Relaxed structures from a DFT study of the reaction Ga(CH3)2* → GaCH3* + CH3* (decomposition of an adsorbed fragment; the group's CH3 moves to a surface Si atom that is three or more bonds from its site, and its Ga atom bonds to a surface Ge atom that is two bonds from its site) at the two atoms of one dimer (Si-Ga(CH3)2 and Si-CH3) on otherwise clean Si0.5Ge0.5(001)-2×1, strained to the lattice of Si (−2.0%)

They can include metastable forms and reference structures, such as a clean host or a free molecule. Learned potentials proposed many of the starting structures, and made any amorphous part.

A slab (C3GaGe55H41Si57), relaxed in r2SCAN+rVV10 with the first 64 atoms held:
157
Lattice="15.3748 0 0 0 15.3748 0 0 0 25" pbc="T T F"
H 1.922 0.803 6.033
H 5.766 0.766 6
H 9.609 0.803 6.033
H 13.453 0.766 6
H 1.922 3.04 6.033
H 9.609 3.04 6.033
H 5.766 3.078 6
H 13.453 3.078 6
H 1.922 4.647 6.033
H 5.766 4.647 6.033
H 9.609 4.61 6
H 13.453 4.61 6
H 1.922 6.884 6.033
H 5.766 6.884 6.033
H 9.609 6.921 6
H 13.453 6.921 6
H 1.922 8.453 6
H 5.766 8.453 6
H 9.609 8.453 6
H 13.453 8.491 6.033
H 13.453 10.728 6.033
H 1.922 10.765 6
H 5.766 10.765 6
H 9.609 10.765 6
H 1.922 12.335 6.033
H 5.766 12.335 6.033
H 9.609 12.297 6
H 13.453 12.335 6.033
H 1.922 14.571 6.033
H 5.766 14.571 6.033
H 9.609 14.609 6
H 13.453 14.571 6.033
Si 1.922 1.922 7.018
Ge 5.766 1.922 7.018
Si 9.609 1.922 7.018
Ge 13.453 1.922 7.018
Si 1.922 5.766 7.018
Si 5.766 5.766 7.018
Ge 9.609 5.766 7.018
Ge 13.453 5.766 7.018
Ge 1.922 9.609 7.018
Ge 5.766 9.609 7.018
Ge 9.609 9.609 7.018
Si 13.453 9.609 7.018
Si 1.922 13.453 7.018
Si 5.766 13.453 7.018
Ge 9.609 13.453 7.018
Si 13.453 13.453 7.018
Si 0 1.922 8.424
Ge 3.844 1.922 8.424
Si 7.687 1.922 8.424
Ge 11.531 1.922 8.424
Ge 0 5.766 8.424
Si 3.844 5.766 8.424
Ge 7.687 5.766 8.424
Ge 11.531 5.766 8.424
Ge 0 9.609 8.424
Si 3.844 9.609 8.424
Si 7.687 9.609 8.424
Si 11.531 9.609 8.424
Ge 0 13.453 8.424
Ge 3.844 13.453 8.424
Si 7.687 13.453 8.424
Si 11.531 13.453 8.424
Si 7.666 0 9.79
Si 15.318 0.029 9.814
Ge 7.677 3.815 9.834
Si 11.606 3.844 9.828
Ge 15.332 3.816 9.846
Si 3.895 3.867 9.789
Ge 3.825 7.688 9.818
Ge 7.656 7.714 9.842
Ge 11.543 7.719 9.84
Si 15.342 7.686 9.825
Ge 3.879 11.504 9.836
Si 7.702 11.527 9.772
Si 11.561 11.532 9.778
Si 15.365 11.532 9.816
Ge 11.545 15.343 9.861
Ge 3.833 15.373 9.874
Si 1.848 0.027 11.149
Ge 1.981 3.815 11.148
Si 1.868 7.715 11.143
Si 1.907 11.513 11.119
Si 9.626 11.521 11.085
Ge 9.67 3.802 11.164
Si 9.595 7.725 11.161
Si 9.556 15.348 11.155
Si 13.466 0.007 11.3
Ge 5.75 3.839 11.315
Si 13.444 3.833 11.312
Ge 5.73 7.7 11.338
Ge 13.474 7.712 11.324
Ge 5.839 11.527 11.293
Ge 13.468 11.54 11.277
Ge 5.788 15.366 11.32
Si 1.925 1.895 12.526
Si 9.603 1.865 12.522
Ge 1.915 5.79 12.543
Ge 9.671 5.791 12.509
Si 1.903 9.629 12.468
Si 9.644 9.64 12.461
Ge 1.902 13.447 12.498
Si 9.59 13.41 12.456
Si 13.442 1.922 12.686
Si 13.496 13.481 12.703
Ge 5.725 1.918 12.818
Ge 13.471 5.746 12.791
Ge 5.756 5.765 12.811
Ge 5.758 9.627 12.818
Si 13.47 9.636 12.751
Ge 5.795 13.434 12.816
Ge 0.04 1.864 14.042
Si 0.093 9.544 13.997
Si 7.85 9.604 14.006
Si 3.675 9.709 14.034
Ge 11.441 9.659 14.035
Ge 11.469 13.325 13.978
Ge 7.796 1.778 14.123
Si 3.691 1.997 14.085
Ge 11.476 2.063 14.063
Si 0.085 5.907 14.122
Ge 7.813 5.868 14.109
Si 3.743 13.279 14.079
Si 7.846 13.54 14.075
Si 0.04 13.568 14.076
Ge 3.765 5.637 14.227
Ge 11.445 5.741 14.157
Si 0.951 3.89 14.849
Si 2.801 7.7 14.821
Si 0.937 11.561 14.781
Si 8.78 11.565 14.823
Ge 2.852 15.312 14.887
Ge 10.558 15.364 14.874
Ge 8.773 3.828 14.985
Si 10.887 7.737 15.337
Si 8.478 7.795 15.364
Si 0.572 7.766 15.516
Si 11.074 3.857 15.636
Si 8.272 15.299 15.614
Ge 3.211 11.491 15.661
Ge 11.054 11.531 15.667
Ge 0.47 15.372 15.694
Ge 3.207 3.742 15.755
H 12.697 7.81 17.033
C 11.605 7.802 17.076
H 5.663 9.8 17.288
Ga 7.186 7.775 17.389
H 6.149 5.475 17.561
H 11.277 8.703 17.599
H 11.293 6.927 17.651
C 6.43 9.473 17.997
H 7.196 10.253 18.017
C 6.844 6.028 18.201
H 7.761 5.438 18.264
H 5.973 9.397 18.984
H 6.401 6.11 19.193

A slab (C3GaGe55H41Si57), relaxed in r2SCAN+rVV10 with the first 64 atoms held:
157
Lattice="15.3748 0 0 0 15.3748 0 0 0 25" pbc="T T F"
H 1.922 0.803 6.033
H 5.766 0.766 6
H 9.609 0.803 6.033
H 13.453 0.766 6
H 1.922 3.04 6.033
H 9.609 3.04 6.033
H 5.766 3.078 6
H 13.453 3.078 6
H 1.922 4.647 6.033
H 5.766 4.647 6.033
H 9.609 4.61 6
H 13.453 4.61 6
H 1.922 6.884 6.033
H 5.766 6.884 6.033
H 9.609 6.921 6
H 13.453 6.921 6
H 1.922 8.453 6
H 5.766 8.453 6
H 9.609 8.453 6
H 13.453 8.491 6.033
H 13.453 10.728 6.033
H 1.922 10.765 6
H 5.766 10.765 6
H 9.609 10.765 6
H 1.922 12.335 6.033
H 5.766 12.335 6.033
H 9.609 12.297 6
H 13.453 12.335 6.033
H 1.922 14.571 6.033
H 5.766 14.571 6.033
H 9.609 14.609 6
H 13.453 14.571 6.033
Si 1.922 1.922 7.018
Ge 5.766 1.922 7.018
Si 9.609 1.922 7.018
Ge 13.453 1.922 7.018
Si 1.922 5.766 7.018
Si 5.766 5.766 7.018
Ge 9.609 5.766 7.018
Ge 13.453 5.766 7.018
Ge 1.922 9.609 7.018
Ge 5.766 9.609 7.018
Ge 9.609 9.609 7.018
Si 13.453 9.609 7.018
Si 1.922 13.453 7.018
Si 5.766 13.453 7.018
Ge 9.609 13.453 7.018
Si 13.453 13.453 7.018
Si 0 1.922 8.424
Ge 3.844 1.922 8.424
Si 7.687 1.922 8.424
Ge 11.531 1.922 8.424
Ge 0 5.766 8.424
Si 3.844 5.766 8.424
Ge 7.687 5.766 8.424
Ge 11.531 5.766 8.424
Ge 0 9.609 8.424
Si 3.844 9.609 8.424
Si 7.687 9.609 8.424
Si 11.531 9.609 8.424
Ge 0 13.453 8.424
Ge 3.844 13.453 8.424
Si 7.687 13.453 8.424
Si 11.531 13.453 8.424
Si 7.694 0.002 9.778
Si 15.346 0.028 9.807
Ge 7.632 3.818 9.842
Si 11.567 3.839 9.826
Ge 15.291 3.815 9.842
Si 3.853 3.87 9.788
Si 0.017 7.687 9.821
Ge 3.886 7.69 9.816
Ge 7.698 7.712 9.843
Ge 11.584 7.717 9.842
Ge 3.844 11.502 9.839
Si 7.671 11.53 9.789
Si 11.524 11.531 9.777
Si 15.334 11.533 9.822
Ge 3.873 0 9.867
Ge 11.582 15.343 9.862
Si 1.888 0.035 11.123
Ge 1.925 3.819 11.145
Si 1.93 7.722 11.127
Si 1.867 11.516 11.131
Si 9.599 11.522 11.107
Si 9.588 15.356 11.137
Ge 9.627 3.793 11.165
Si 9.648 7.713 11.166
Ge 5.836 -0.001 11.311
Si 13.397 3.817 11.307
Ge 5.689 3.856 11.325
Ge 13.53 7.706 11.319
Ge 5.787 11.52 11.312
Ge 13.415 11.541 11.274
Si 13.512 15.372 11.306
Ge 5.79 7.703 11.353
Si 1.926 1.891 12.51
Si 9.592 1.854 12.524
Ge 1.924 5.803 12.524
Ge 9.602 5.777 12.52
Si 1.901 9.62 12.469
Si 9.565 9.623 12.472
Si 9.574 13.439 12.453
Ge 1.895 13.472 12.483
Si 13.433 1.911 12.689
Si 13.49 9.631 12.74
Si 13.476 13.47 12.719
Ge 5.713 1.921 12.805
Ge 13.505 5.733 12.778
Ge 5.797 5.771 12.836
Ge 5.772 13.45 12.812
Ge 5.784 9.624 12.852
Ge 11.457 1.824 14.049
Ge 0.046 2.039 14.024
Si 3.68 9.524 14.032
Ge 11.446 9.542 13.996
Si 0.101 9.701 14.01
Si 0.044 13.278 14.047
Ge 11.443 13.623 14
Si 3.678 1.791 14.071
Ge 7.769 2.001 14.133
Si 0.117 5.636 14.13
Ge 11.478 5.833 14.142
Si 7.86 9.67 14.078
Si 7.826 13.326 14.054
Si 3.722 13.625 14.084
Ge 7.838 5.732 14.167
Ge 3.766 5.951 14.18
Si 0.967 7.689 14.809
Ge 2.81 11.576 14.843
Si 8.698 15.331 14.834
Si 10.518 3.824 14.861
Ge 2.822 3.852 14.918
Ge 10.493 11.58 14.862
Ge 0.912 15.317 14.9
Si 8.338 7.747 15.36
Si 10.74 7.735 15.388
Si 0.511 11.489 15.53
Si 8.215 11.519 15.546
Si 0.52 3.83 15.608
Si 3.169 7.813 15.599
Ge 3.287 0.015 15.718
Ge 10.978 0.005 15.711
Ge 8.279 3.837 15.765
H 5.698 5.643 16.935
H 12.614 7.84 17.026
C 11.524 7.821 17.096
Ga 7.116 7.739 17.446
H 11.196 8.723 17.617
H 11.233 6.953 17.692
C 6.027 6.155 17.841
H 6.633 5.446 18.414
H 5.156 6.427 18.439
H 6.336 9.949 18.352
H 8.066 9.83 18.633
C 7.134 9.268 18.664
H 6.922 8.954 19.688

A slab (C3GaGe55H41Si57), relaxed in r2SCAN+rVV10 with the first 64 atoms held:
157
Lattice="15.3748 0 0 0 15.3748 0 0 0 27.5" pbc="T T F"
H 1.922 0.803 6.033
H 5.766 0.766 6
H 9.609 0.803 6.033
H 13.453 0.766 6
H 1.922 3.04 6.033
H 9.609 3.04 6.033
H 5.766 3.078 6
H 13.453 3.078 6
H 1.922 4.647 6.033
H 5.766 4.647 6.033
H 9.609 4.61 6
H 13.453 4.61 6
H 1.922 6.884 6.033
H 5.766 6.884 6.033
H 9.609 6.921 6
H 13.453 6.921 6
H 1.922 8.453 6
H 5.766 8.453 6
H 9.609 8.453 6
H 13.453 8.491 6.033
H 13.453 10.728 6.033
H 1.922 10.765 6
H 5.766 10.765 6
H 9.609 10.765 6
H 1.922 12.335 6.033
H 5.766 12.335 6.033
H 9.609 12.297 6
H 13.453 12.335 6.033
H 1.922 14.571 6.033
H 5.766 14.571 6.033
H 9.609 14.609 6
H 13.453 14.571 6.033
Si 1.922 1.922 7.018
Ge 5.766 1.922 7.018
Si 9.609 1.922 7.018
Ge 13.453 1.922 7.018
Si 1.922 5.766 7.018
Si 5.766 5.766 7.018
Ge 9.609 5.766 7.018
Ge 13.453 5.766 7.018
Ge 1.922 9.609 7.018
Ge 5.766 9.609 7.018
Ge 9.609 9.609 7.018
Si 13.453 9.609 7.018
Si 1.922 13.453 7.018
Si 5.766 13.453 7.018
Ge 9.609 13.453 7.018
Si 13.453 13.453 7.018
Si 0 1.922 8.424
Ge 3.844 1.922 8.424
Si 7.687 1.922 8.424
Ge 11.531 1.922 8.424
Ge 0 5.766 8.424
Si 3.844 5.766 8.424
Ge 7.687 5.766 8.424
Ge 11.531 5.766 8.424
Ge 0 9.609 8.424
Si 3.844 9.609 8.424
Si 7.687 9.609 8.424
Si 11.531 9.609 8.424
Ge 0 13.453 8.424
Ge 3.844 13.453 8.424
Si 7.687 13.453 8.424
Si 11.531 13.453 8.424
Si 7.668 0 9.79
Si 15.318 0.029 9.815
Ge 7.679 3.815 9.833
Si 11.607 3.844 9.829
Ge 15.329 3.815 9.844
Si 3.895 3.868 9.787
Ge 3.823 7.688 9.816
Ge 7.659 7.715 9.841
Ge 11.543 7.719 9.843
Si 15.339 7.687 9.824
Ge 3.88 11.503 9.835
Si 7.704 11.527 9.773
Si 11.56 11.532 9.781
Si 15.364 11.532 9.816
Ge 11.547 15.343 9.862
Ge 3.833 15.373 9.873
Si 1.849 0.024 11.149
Ge 1.978 3.808 11.14
Si 1.864 7.712 11.139
Si 1.906 11.509 11.116
Si 9.625 11.518 11.092
Ge 9.67 3.8 11.166
Si 9.594 7.727 11.166
Si 9.557 15.348 11.155
Si 13.467 0.008 11.303
Ge 5.752 3.842 11.313
Si 13.445 3.833 11.314
Ge 5.731 7.704 11.332
Ge 13.474 7.713 11.327
Ge 5.841 11.527 11.293
Ge 13.468 11.541 11.278
Ge 5.789 15.367 11.317
Si 1.928 1.893 12.524
Si 9.602 1.863 12.524
Ge 1.92 5.782 12.53
Ge 9.685 5.791 12.513
Si 1.901 9.625 12.464
Si 9.638 9.637 12.473
Ge 1.908 13.442 12.495
Si 9.592 13.412 12.458
Si 13.442 1.924 12.691
Si 13.497 13.482 12.707
Ge 5.725 1.92 12.812
Ge 13.479 5.745 12.793
Ge 5.758 5.771 12.803
Ge 5.754 9.625 12.817
Si 13.471 9.639 12.754
Ge 5.796 13.437 12.814
Ge 0.046 1.874 14.039
Si 0.097 9.548 13.999
Si 7.837 9.612 14.021
Si 3.67 9.709 14.027
Ge 11.445 9.657 14.038
Ge 11.47 13.325 13.983
Ge 7.792 1.785 14.12
Si 3.695 1.999 14.083
Ge 11.475 2.065 14.066
Si 0.097 5.918 14.118
Ge 7.813 5.886 14.107
Si 3.747 13.279 14.079
Si 0.048 13.573 14.072
Si 7.845 13.552 14.073
Ge 3.761 5.646 14.204
Ge 11.456 5.735 14.162
Si 0.964 3.901 14.842
Si 2.802 7.704 14.82
Si 0.948 11.566 14.779
Si 8.774 11.576 14.823
Ge 2.86 15.314 14.886
Ge 10.554 15.366 14.873
Ge 8.764 3.838 14.981
Si 10.906 7.731 15.34
Si 8.509 7.819 15.375
Si 0.573 7.771 15.524
Si 11.062 3.854 15.643
Si 8.268 15.308 15.617
Ge 0.478 0.003 15.687
Ge 3.224 3.754 15.745
Ge 3.221 11.487 15.66
Ge 11.045 11.529 15.671
H 5.075 8.483 16.698
H 12.716 7.778 17.032
C 11.624 7.79 17.078
Ga 7.205 7.13 17.244
H 4.68 6.864 17.331
C 5.346 7.726 17.435
H 11.312 8.698 17.598
H 11.296 6.924 17.657
H 8.872 5.319 18.04
H 5.189 8.14 18.434
C 7.986 5.801 18.454
H 7.252 5.038 18.719
H 8.281 6.309 19.377

A slab (C3GaGe55H41Si57), relaxed in r2SCAN+rVV10 with the first 64 atoms held:
157
Lattice="15.3748 0 0 0 15.3748 0 0 0 27.5" pbc="T T F"
H 1.922 0.803 6.033
H 5.766 0.766 6
H 9.609 0.803 6.033
H 13.453 0.766 6
H 1.922 3.04 6.033
H 9.609 3.04 6.033
H 5.766 3.078 6
H 13.453 3.078 6
H 1.922 4.647 6.033
H 5.766 4.647 6.033
H 9.609 4.61 6
H 13.453 4.61 6
H 1.922 6.884 6.033
H 5.766 6.884 6.033
H 9.609 6.921 6
H 13.453 6.921 6
H 1.922 8.453 6
H 5.766 8.453 6
H 9.609 8.453 6
H 13.453 8.491 6.033
H 13.453 10.728 6.033
H 1.922 10.765 6
H 5.766 10.765 6
H 9.609 10.765 6
H 1.922 12.335 6.033
H 5.766 12.335 6.033
H 9.609 12.297 6
H 13.453 12.335 6.033
H 1.922 14.571 6.033
H 5.766 14.571 6.033
H 9.609 14.609 6
H 13.453 14.571 6.033
Si 1.922 1.922 7.018
Ge 5.766 1.922 7.018
Si 9.609 1.922 7.018
Ge 13.453 1.922 7.018
Si 1.922 5.766 7.018
Si 5.766 5.766 7.018
Ge 9.609 5.766 7.018
Ge 13.453 5.766 7.018
Ge 1.922 9.609 7.018
Ge 5.766 9.609 7.018
Ge 9.609 9.609 7.018
Si 13.453 9.609 7.018
Si 1.922 13.453 7.018
Si 5.766 13.453 7.018
Ge 9.609 13.453 7.018
Si 13.453 13.453 7.018
Si 0 1.922 8.424
Ge 3.844 1.922 8.424
Si 7.687 1.922 8.424
Ge 11.531 1.922 8.424
Ge 0 5.766 8.424
Si 3.844 5.766 8.424
Ge 7.687 5.766 8.424
Ge 11.531 5.766 8.424
Ge 0 9.609 8.424
Si 3.844 9.609 8.424
Si 7.687 9.609 8.424
Si 11.531 9.609 8.424
Ge 0 13.453 8.424
Ge 3.844 13.453 8.424
Si 7.687 13.453 8.424
Si 11.531 13.453 8.424
Si 7.666 0 9.79
Si 15.318 0.029 9.814
Ge 7.678 3.815 9.834
Si 11.607 3.844 9.828
Ge 15.332 3.817 9.847
Si 3.895 3.868 9.788
Ge 3.825 7.688 9.818
Ge 7.656 7.715 9.842
Ge 11.543 7.719 9.84
Si 15.342 7.686 9.825
Ge 3.879 11.504 9.836
Si 7.701 11.527 9.772
Si 11.56 11.532 9.778
Si 15.364 11.532 9.816
Ge 11.545 15.343 9.861
Ge 3.833 15.373 9.873
Si 1.848 0.028 11.148
Ge 1.982 3.817 11.147
Si 1.867 7.716 11.144
Si 1.906 11.512 11.118
Si 9.625 11.519 11.086
Ge 9.671 3.799 11.163
Si 9.595 7.725 11.161
Si 9.556 15.347 11.154
Si 13.465 0.009 11.3
Ge 5.75 3.838 11.314
Si 13.444 3.834 11.313
Ge 5.73 7.702 11.338
Ge 13.473 7.713 11.324
Ge 5.839 11.525 11.294
Ge 13.466 11.541 11.277
Ge 5.788 15.365 11.32
Si 1.927 1.896 12.524
Si 9.603 1.863 12.523
Ge 1.92 5.791 12.546
Ge 9.676 5.79 12.505
Si 1.902 9.63 12.468
Si 9.641 9.638 12.463
Ge 1.903 13.446 12.496
Si 9.589 13.41 12.454
Si 13.441 1.924 12.687
Si 13.494 13.483 12.702
Ge 5.725 1.918 12.817
Ge 13.473 5.747 12.792
Ge 5.756 5.765 12.807
Ge 5.757 9.626 12.822
Si 13.468 9.637 12.751
Ge 5.794 13.433 12.817
Ge 0.044 1.874 14.037
Si 0.091 9.551 13.997
Si 7.849 9.599 14.013
Si 3.673 9.711 14.036
Ge 11.439 9.656 14.035
Ge 11.467 13.325 13.976
Ge 7.795 1.776 14.121
Si 3.691 1.998 14.085
Ge 11.476 2.063 14.066
Si 0.087 5.918 14.124
Ge 7.816 5.867 14.1
Si 3.742 13.279 14.08
Si 7.846 13.537 14.074
Si 0.04 13.578 14.072
Ge 3.77 5.641 14.233
Ge 11.445 5.738 14.156
Si 0.95 3.901 14.849
Si 2.798 7.703 14.819
Si 0.932 11.57 14.779
Si 8.78 11.561 14.825
Ge 2.853 15.313 14.885
Ge 10.555 15.364 14.872
Ge 8.77 3.827 14.981
Si 10.892 7.733 15.34
Si 8.481 7.788 15.369
Si 0.571 7.775 15.521
Si 11.068 3.856 15.638
Si 8.27 15.297 15.613
Ge 0.471 0.006 15.689
Ge 3.204 11.493 15.662
Ge 11.054 11.528 15.668
Ge 3.208 3.743 15.756
H 12.716 7.793 17.014
H 5.345 9.484 17.024
C 11.624 7.797 17.072
Ga 7.072 7.654 17.311
H 6.027 5.376 17.524
H 11.313 8.704 17.595
H 11.31 6.928 17.655
C 6.075 9.262 17.81
H 6.737 10.13 17.877
H 7.699 5.272 18.076
C 6.799 5.889 18.109
H 5.536 9.15 18.752
H 6.444 5.956 19.138

A slab (C3GaGe55H43Si57), relaxed in r2SCAN+rVV10 with the first 64 atoms held:
159
Lattice="15.3748 0 0 0 15.3748 0 0 0 27.5" pbc="T T F"
H 1.922 0.803 6.033
H 5.766 0.766 6
H 9.609 0.803 6.033
H 13.453 0.766 6
H 1.922 3.04 6.033
H 9.609 3.04 6.033
H 5.766 3.078 6
H 13.453 3.078 6
H 1.922 4.647 6.033
H 5.766 4.647 6.033
H 9.609 4.61 6
H 13.453 4.61 6
H 1.922 6.884 6.033
H 5.766 6.884 6.033
H 9.609 6.921 6
H 13.453 6.921 6
H 1.922 8.453 6
H 5.766 8.453 6
H 9.609 8.453 6
H 13.453 8.491 6.033
H 13.453 10.728 6.033
H 1.922 10.765 6
H 5.766 10.765 6
H 9.609 10.765 6
H 1.922 12.335 6.033
H 5.766 12.335 6.033
H 9.609 12.297 6
H 13.453 12.335 6.033
H 1.922 14.571 6.033
H 5.766 14.571 6.033
H 9.609 14.609 6
H 13.453 14.571 6.033
Si 1.922 1.922 7.018
Ge 5.766 1.922 7.018
Si 9.609 1.922 7.018
Ge 13.453 1.922 7.018
Si 1.922 5.766 7.018
Si 5.766 5.766 7.018
Ge 9.609 5.766 7.018
Ge 13.453 5.766 7.018
Ge 1.922 9.609 7.018
Ge 5.766 9.609 7.018
Ge 9.609 9.609 7.018
Si 13.453 9.609 7.018
Si 1.922 13.453 7.018
Si 5.766 13.453 7.018
Ge 9.609 13.453 7.018
Si 13.453 13.453 7.018
Si 0 1.922 8.424
Ge 3.844 1.922 8.424
Si 7.687 1.922 8.424
Ge 11.531 1.922 8.424
Ge 0 5.766 8.424
Si 3.844 5.766 8.424
Ge 7.687 5.766 8.424
Ge 11.531 5.766 8.424
Ge 0 9.609 8.424
Si 3.844 9.609 8.424
Si 7.687 9.609 8.424
Si 11.531 9.609 8.424
Ge 0 13.453 8.424
Ge 3.844 13.453 8.424
Si 7.687 13.453 8.424
Si 11.531 13.453 8.424
Si 7.67 0.003 9.798
Si 15.321 0.028 9.814
Ge 7.661 3.814 9.829
Si 11.609 3.833 9.808
Ge 15.338 3.811 9.84
Si 3.881 3.861 9.787
Ge 3.839 7.694 9.806
Ge 7.66 7.717 9.841
Ge 11.553 7.731 9.83
Si 15.357 7.692 9.812
Ge 3.877 11.498 9.847
Si 7.697 11.526 9.781
Si 11.537 11.526 9.791
Si 15.359 11.531 9.822
Ge 3.84 0.002 9.883
Ge 11.534 15.348 9.874
Ge 9.674 3.78 11.123
Si 1.882 7.709 11.12
Si 9.61 7.756 11.147
Si 1.899 11.497 11.133
Si 9.604 11.507 11.125
Si 1.848 0.025 11.152
Ge 1.97 3.816 11.161
Si 9.546 15.373 11.189
Ge 5.8 0.007 11.339
Ge 5.73 3.834 11.307
Si 13.443 3.81 11.286
Ge 5.734 7.711 11.333
Ge 13.491 7.728 11.3
Ge 5.842 11.515 11.314
Ge 13.451 11.544 11.278
Si 13.467 15.372 11.3
Ge 9.735 5.79 12.399
Si 1.919 1.89 12.539
Ge 1.978 5.801 12.517
Si 1.927 9.601 12.463
Si 9.587 9.62 12.535
Ge 1.904 13.442 12.497
Si 9.584 13.419 12.469
Si 9.545 1.907 12.556
Si 13.447 1.913 12.681
Ge 13.511 5.738 12.715
Si 13.44 9.639 12.748
Si 13.489 13.477 12.719
Ge 5.738 5.766 12.771
Ge 5.797 13.437 12.819
Ge 5.745 1.936 12.851
Ge 5.751 9.616 12.855
Ge 7.877 5.752 13.878
Ge 11.461 1.98 14.02
Si 0.115 5.818 14.044
Si 0.085 9.605 13.957
Si 3.655 9.675 14.04
Ge 11.461 13.308 14.003
Ge 0.034 1.837 14.062
Si 3.694 2.023 14.091
Ge 11.495 5.797 14.051
Ge 11.418 9.647 14.061
Si 3.744 13.313 14.077
Si 7.845 13.512 14.083
Si 0.046 13.562 14.079
Ge 7.799 1.884 14.217
Ge 3.746 5.745 14.188
Si 7.795 9.526 14.151
Si 1.006 3.841 14.848
Si 0.993 11.581 14.786
Si 8.753 11.523 14.875
Ge 2.859 15.342 14.897
Ge 10.502 15.328 14.894
Si 0.739 7.741 15.244
Si 10.851 3.892 15.29
Si 8.472 7.568 15.342
Si 10.869 7.695 15.316
Si 3.141 7.773 15.314
Ge 8.432 3.956 15.47
Ge 3.255 11.504 15.63
Si 8.234 15.304 15.615
Ge 3.256 3.805 15.711
Ge 11.037 11.517 15.69
Ge 0.475 15.352 15.703
H 11.501 3.845 16.632
H 0.131 7.767 16.609
Ga 7.605 5.863 16.879
H 12.692 7.763 16.999
C 11.602 7.705 17.05
C 3.732 7.924 17.095
H 4.818 8.038 17.121
H 11.33 6.795 17.59
H 11.241 8.566 17.617
H 3.289 8.806 17.564
H 5.274 5.263 17.659
H 3.462 7.044 17.68
C 6.157 5.645 18.179
H 5.903 6.567 18.698
H 6.475 4.889 18.899

A slab (C3GaGe55H41Si57), relaxed in r2SCAN+rVV10 with the first 64 atoms held:
157
Lattice="15.3748 0 0 0 15.3748 0 0 0 27.5" pbc="T T F"
H 1.922 0.803 6.033
H 5.766 0.766 6
H 9.609 0.803 6.033
H 13.453 0.766 6
H 1.922 3.04 6.033
H 9.609 3.04 6.033
H 5.766 3.078 6
H 13.453 3.078 6
H 1.922 4.647 6.033
H 5.766 4.647 6.033
H 9.609 4.61 6
H 13.453 4.61 6
H 1.922 6.884 6.033
H 5.766 6.884 6.033
H 9.609 6.921 6
H 13.453 6.921 6
H 1.922 8.453 6
H 5.766 8.453 6
H 9.609 8.453 6
H 13.453 8.491 6.033
H 13.453 10.728 6.033
H 1.922 10.765 6
H 5.766 10.765 6
H 9.609 10.765 6
H 1.922 12.335 6.033
H 5.766 12.335 6.033
H 9.609 12.297 6
H 13.453 12.335 6.033
H 1.922 14.571 6.033
H 5.766 14.571 6.033
H 9.609 14.609 6
H 13.453 14.571 6.033
Si 1.922 1.922 7.018
Ge 5.766 1.922 7.018
Si 9.609 1.922 7.018
Ge 13.453 1.922 7.018
Si 1.922 5.766 7.018
Si 5.766 5.766 7.018
Ge 9.609 5.766 7.018
Ge 13.453 5.766 7.018
Ge 1.922 9.609 7.018
Ge 5.766 9.609 7.018
Ge 9.609 9.609 7.018
Si 13.453 9.609 7.018
Si 1.922 13.453 7.018
Si 5.766 13.453 7.018
Ge 9.609 13.453 7.018
Si 13.453 13.453 7.018
Si 0 1.922 8.424
Ge 3.844 1.922 8.424
Si 7.687 1.922 8.424
Ge 11.531 1.922 8.424
Ge 0 5.766 8.424
Si 3.844 5.766 8.424
Ge 7.687 5.766 8.424
Ge 11.531 5.766 8.424
Ge 0 9.609 8.424
Si 3.844 9.609 8.424
Si 7.687 9.609 8.424
Si 11.531 9.609 8.424
Ge 0 13.453 8.424
Ge 3.844 13.453 8.424
Si 7.687 13.453 8.424
Si 11.531 13.453 8.424
Si 7.671 0.003 9.798
Si 15.321 0.029 9.813
Ge 7.666 3.815 9.832
Si 11.609 3.832 9.808
Ge 15.341 3.811 9.84
Si 3.884 3.862 9.786
Ge 3.833 7.695 9.809
Ge 7.657 7.717 9.84
Ge 11.551 7.732 9.829
Si 15.357 7.691 9.813
Ge 3.877 11.498 9.846
Si 7.696 11.526 9.78
Si 11.535 11.526 9.791
Si 15.36 11.53 9.823
Ge 3.843 0.002 9.881
Ge 11.533 15.348 9.874
Si 1.85 0.027 11.147
Ge 9.678 3.774 11.133
Si 1.876 7.712 11.131
Si 9.607 7.756 11.146
Si 1.9 11.499 11.133
Si 9.602 11.506 11.125
Ge 1.974 3.815 11.16
Si 9.546 15.371 11.19
Ge 5.801 0.006 11.338
Ge 5.733 3.832 11.307
Si 13.445 3.809 11.283
Ge 5.731 7.714 11.333
Ge 13.488 7.73 11.298
Ge 5.843 11.517 11.312
Ge 13.45 11.545 11.275
Si 13.467 15.371 11.299
Ge 9.735 5.788 12.401
Si 1.923 1.889 12.536
Ge 1.985 5.8 12.526
Si 1.928 9.606 12.474
Si 9.583 9.62 12.534
Ge 1.907 13.447 12.492
Si 9.583 13.418 12.469
Si 9.543 1.901 12.568
Si 13.454 1.913 12.679
Ge 13.508 5.739 12.71
Si 13.432 9.639 12.745
Si 13.49 13.477 12.717
Ge 5.739 5.768 12.767
Ge 5.797 13.438 12.819
Ge 5.745 1.934 12.852
Ge 5.752 9.62 12.855
Ge 7.875 5.763 13.879
Ge 11.474 1.984 14.027
Si 0.103 5.814 14.049
Si 0.068 9.607 13.964
Si 3.661 9.684 14.046
Ge 11.461 13.311 13.998
Ge 0.04 1.836 14.059
Si 3.695 2.024 14.091
Ge 11.503 5.807 14.059
Ge 11.413 9.653 14.061
Si 3.743 13.314 14.074
Si 7.845 13.515 14.082
Si 0.05 13.562 14.071
Ge 7.793 1.872 14.225
Ge 3.758 5.74 14.194
Si 7.795 9.526 14.153
Si 1.005 3.841 14.847
Si 0.988 11.578 14.786
Si 8.751 11.526 14.873
Ge 2.86 15.343 14.898
Ge 10.509 15.332 14.894
Si 0.767 7.738 15.184
Si 10.832 3.895 15.263
Si 8.472 7.57 15.348
Si 10.868 7.703 15.321
Si 3.159 7.774 15.313
Ge 8.419 3.955 15.47
Ge 3.253 11.51 15.634
Si 8.24 15.297 15.622
Ge 3.258 3.803 15.715
Ge 11.034 11.524 15.689
Ge 0.474 15.349 15.7
Ga 7.606 5.861 16.888
H 12.699 7.772 16.994
C 11.609 7.716 17.051
C 3.743 7.926 17.095
H 4.829 8.041 17.124
H 11.339 6.806 17.592
H 11.252 8.578 17.618
H 3.297 8.807 17.561
H 5.273 5.3 17.7
H 3.471 7.045 17.678
C 6.172 5.662 18.206
H 5.946 6.59 18.728
H 6.484 4.9 18.921
